DFT results

Mg5CaP4 (P-3m1), biaxial ε_∥ = +2.4%, (0001) plane by r2SCAN -> low-frequency dielectric constant 19.3
MoMnTa8 (P-1), under 2.5 GPa pressure by r2SCAN -> maximum first-shell bond length around manganese 2.706 angstrom, volumetric change -1.146 %
AlTiSi (P3_212) by PBEsol -> calculated energy gap 0.00 eV
In5GaP5As (P3m1) by PBEsol -> VRH shear modulus G 32.85 GPa, Young's modulus (Voigt–Reuss–Hill average) 84.63 GPa, C11 115.6 GPa, C12 43.93 GPa, C13 38.08 GPa, C33 128.3 GPa